Computed values

When an Al dopant on a Ti site (Al_Ti) in TiGeO₄ in Pnc2 (1 of 4 replaced) is calculated with DFT (LDA), the net spin magnetisation per cell is 0.961 Bohr magnetons and the maximum local spin moment is 0.193 Bohr magnetons.
We ran DFT-PBEsol on Cd₃SSe₂ in P3̄m1 (remark: doubtful) and found that its density of states N(E) averaged over approximately E_F ± 0.2 eV is 0.156 states/eV per atom.
We ran DFT (LDA) on a nanosheet of MgSnI₆ and found that its E_vac − E_VBM is 6.6 eV.
We ran PET-MAD-S 1.6 (machine-learned potential) on ordered MgAl₀.₅In₀.₅ in P2/m and found that its bulk elastic modulus is 51 GPa.
When a nanosheet of MoSSe in P6₃mc (1L) is calculated with optB88-vdW, the direction-averaged hole mass m_h (harmonic mean) is 0.699 m_e.
When Ge₃Sn₂SiN₈ in C2 is calculated with MACE-MPA-0 (machine-learned potential), the bulk elastic modulus is 174 GPa.
We ran PBE+D3(BJ) on rhombohedral bismuth triiodide and found that its calculated E_gap is 2.3 eV. In the lab, it shows an optical gap of 1.73 eV (298 K, optical absorption).
When a sheet of InS in P63/mmc (4 layers) is calculated with PBE+D3(BJ), the mean nearest-neighbor separation is 2.529 Å, the thickness between the outermost atoms is 29.38 Å and the mean interlayer distance is 8.070 Å.